Computed values

Within DFT (PBEsol), a sheet of Ti3GeS4Se4 is found to have an enthalpy of formation of -0.95 eV/atom.

Within DFT (PBE), a sheet of YBiO2Cl2 (remark: doubtful: it includes the strain energy of another functional's geometry) is found to have an enthalpy of formation of -2.15 eV/atom.

WMo (No. 65) was studied in PET-OMat-S (machine-learned potential), where its enthalpy of formation equals 0.00 eV/atom.

Sn5Si3 (No. 215) was studied in r2SCAN meta-GGA (remark: doubtful: it includes the strain energy of another functional's geometry), where its enthalpy of formation equals 0.15 eV/atom.

GaAlPSb (No. 156) was studied in DFT (PBE), where its enthalpy of formation equals -0.25 eV/atom.

SrTe2O6 (No. 63) was studied in PBEsol+D3 (remark: doubtful: it includes the strain energy of another functional's geometry), where its enthalpy of formation equals -1.64 eV/atom.

CaCd3Si (No. 129) was studied in DFT (PBEsol), where its enthalpy of formation equals -0.15 eV/atom.

TaNbAs2 (No. 44) was studied in DFT-LDA (remark: doubtful: it includes the strain energy of another functional's geometry), where its enthalpy of formation equals -0.69 eV/atom.

ScGaN2 (No. 12) was studied in PET-MAD-S 1.6 (machine-learned potential), where its enthalpy of formation equals -1.18 eV/atom.

Mg2CdZnS4 (No. 6) was studied in r2SCAN meta-GGA (remark: doubtful: it includes the strain energy of another functional's geometry), where its enthalpy of formation equals -1.26 eV/atom.

An ultrathin sheet of In2SeS (No. 156) (1L) was studied in PBE+D3(BJ), where its enthalpy of formation equals -0.48 eV/atom.

Within optB88-vdW, Al2GaB3N3As3 (P-62m) is found to have an enthalpy of formation of -0.18 eV/atom.

Within DFT (PBEsol), Mg2ZnCd3O6 (No. 8) is found to have an enthalpy of formation of -1.65 eV/atom.

CdZnSSe (R3m) was studied in PBE+D3(BJ), where its enthalpy of formation equals -0.71 eV/atom.

Mg2HgZn2Te5 (R3m) was studied in RPBE (remark: doubtful: it includes the strain energy of another functional's geometry), where its enthalpy of formation equals -0.54 eV/atom.

In experiments on TiO2 (phase not stated), the formation enthalpy is -944.7 kJ/mol (298 K). Within AM05, TiO2 (Pnma) (remark: doubtful: it includes the strain energy of another functional's geometry) is found to have an enthalpy of formation of -3.09 eV/atom.

Within DFT (PBEsol), Li5In4 (No. 164) is found to have an enthalpy of formation of -0.33 eV/atom.

YNbO4 (No. 13) was studied in r2SCAN meta-GGA (remark: doubtful: it includes the strain energy of another functional's geometry), where its enthalpy of formation equals -3.46 eV/atom.

Within DFT (PBE), In2PSb (R3m) (remark: doubtful: it includes the strain energy of another functional's geometry) is found to have an enthalpy of formation of -0.10 eV/atom.

AgTaS3 (Cmcm) was studied in DFT (PBEsol), where its enthalpy of formation equals -0.76 eV/atom.

SnGe3 (No. 31) was studied in DFT (PBEsol) (remark: doubtful: it includes the strain energy of another functional's geometry), where its enthalpy of formation equals 0.06 eV/atom.

Within DFT (PBEsol), Cs2MnF6 (No. 225) is found to have an enthalpy of formation of -2.75 eV/atom.

Within SevenNet-l3i5 (machine-learned potential), CoNi2Si6 (No. 139) is found to have an enthalpy of formation of -0.42 eV/atom.

Within DFT-LDA, Cs2BiSbO4 (No. 5) (remark: doubtful: it relaxed to a cell whose proportions differ from the given one's by over 8%) is found to have an enthalpy of formation of -1.66 eV/atom.